K2SeO in P63mc, +0.8% uniaxial strain along [0001] / PBE0@PBE / calculated smallest valence-to-conduction band gap at the same k-point: 2.925 eV
4H-ZnSe / LAK (remark: doubtful: it includes the strain energy of another functional's geometry) / formation enthalpy: -0.89 eV/atom [experiment: ZnSe (F-43m): formation enthalpy -38 kcal/mol (298 K)]